Within rev-vdW-DF2, the surface reaction CHCHC(C)O_ads → CCHC(C)O_ads + H_ads on single-crystal Ru(10-15) (remark: this method missed its lab check) is found to have an intrinsic activation energy of the surface step, from the adsorbed reactant of 0.32 eV.
the reaction Mo((CH3)3CN)2(N(CH3)2)* → Mo((CH3)3CN)2* + N(CH3)2* on Mo(111) was studied in RPBE//rev-vdW-DF2, where its intrinsic activation energy of the surface step, from the adsorbed reactant equals 0.05 eV.